compound; symmetry; case; method; volume [Å³/atom]
AgAuCuVTe₄; P222; -; HSE06; 30.5
LaInAl; P6₃/mmc; -; optPBE-vdW; 26.6
ScAgSe₂; R3m; -; LDA; 22.2
La4Pd2Zn2BC; I4/mmm; +1.2% uniaxial strain along [100]; PET-MAD-S 1.6 (machine-learned potential); 23.2